DFT results

| crystal | case | functional | remark | quadrupole interaction constant C_Q of the ⁷¹Ga nucleus [MHz] |
|---|---|---|---|---|
| amorphous InGaZnO4 of low density (5.53 g/cm³) | Ga atom (bonded to 4 O at 1.78 to 1.90 Å), defect-free, quenched sample 5 | HSE06 on r2SCAN geometries | such values missed their lab check; a learned potential made the glass | 18.9 |